| compound | symmetry | case | theory | remark | result |
|---|---|---|---|---|---|
| MgZnGe4O10 | No. 5 | - | r2SCAN | doubtful | hole mass (harmonic mean over directions) 2.694 m_e |
| Cr3Rh4 | C2/m | (001) surface, 11.6 Å film | HSE06 | - | computed band gap 0.00 eV |